* Rb2KInBr4 (P2/m), +2% uniaxial strain along [001]: sX-LDA computed smallest valence-to-conduction band gap at the same k-point 3.530 eV
* Li2MgBr4 (Cmmm), +2.25% shear strain between [100] and [001]: PBE0 (remark: without LO-TO splitting) highest phonon wavenumber at q = 0 (without LO–TO splitting) 337 cm-1
* WVSi2 (P4mm): GGA-PBEsol DOS near E_F (about ±0.2 eV) 0.500 states/eV per atom, average Fermi velocity 3.510 10⁵ m/s, isotropic shear modulus μ (Hill approximation) 135.7 GPa, Hill-averaged Young's modulus 338.7 GPa, C11 338.8 GPa, C12 142.5 GPa
* Na2YBiTe4 (P2/m): r2SCAN meta-GGA low-frequency dielectric constant 24.5
* MoSbBi (I4/mmm): r2SCAN-L DOS near E_F (about ±0.2 eV) 0.554 states/eV per atom
* InAl2N3 (P-3m1), +1.6% uniaxial strain along [11-20]: optB88-vdW volume 10.0 Å³/atom
* Ga2Al2PSb3 (Fmm2): HSE06 hybrid DFT conduction-band effective mass 0.15 m₀
* D022 Pd3In, at 7.5 GPa: PET-OMat-S (machine-learned potential) volume 15.7 Å³/atom
* Li2BaSnO4 (I-42m): HSE06 hybrid DFT lowest zone-centre optic mode frequency (negative when imaginary) 131.5 cm-1
* BaMgAl3 (I-4m2), +2% uniaxial strain along [100]: HSE06 hybrid DFT volume 25.3 Å³/atom
* MoIr3 (Pm-3m): r2SCAN-L computed band gap E_g 0.00 eV
* ScFe (Pm-3m): GGA-PBEsol computed band gap E_g 0.00 eV
* BaNa2La (P4/mmm): GGA-PBEsol volume 39.8 Å³/atom
* Sc2In2S (R-3m), -0.5% uniaxial strain along [11-20]: HSE06 hybrid DFT computed band gap E_g 0.00 eV
* MgLi2SnSe3Te (Cm): GGA-PBEsol (remark: doubtful: two programs disagree under PBEsol) harmonic mean of the directional hole effective masses 0.483 m₀
* ordered SrSe0.5Te0.5 (R-3m): DFT-LDA computed band gap E_g 1.60 eV
* alpha-SnS (Pnma), -2.4% biaxial strain in the (010) plane: HSE06 hybrid DFT computed smallest valence-to-conduction band gap at the same k-point 1.532 eV [observed: unstrained SnS (orthorhombic, Pnma): smallest direct gap 1.3 eV]
* ZnVF6 (R-3m): r2SCAN-L ΔE_f -2.48 eV/atom
* Au4SnSiBi4 (Pm), +1.5% biaxial strain in the (001) plane: PET-MAD-S 1.6 (machine-learned potential) (remark: without LO-TO splitting) highest phonon wavenumber at q = 0 (without LO–TO splitting) 310 cm-1
* KLiPdCl6 (P312), -2.4% biaxial strain in the (11-20) plane: GGA-PBEsol volume 25.5 Å³/atom
* Co10SiGe (Imm2): r2SCAN meta-GGA ΔE_f -0.06 eV/atom
* ZrAl2Ga (I4/mmm): MS2 DOS near E_F (about ±0.2 eV) 0.306 states/eV per atom, average Fermi velocity 6.824 10⁵ m/s
* SiZr2TiO8 (Cmm2): r2SCAN meta-GGA (remark: doubtful) conduction-band effective mass 3.03 m₀
* V6GeAs (Pm-3): rVV10 (remark: doubtful: it includes the strain energy of another functional's geometry) ΔE_f -0.30 eV/atom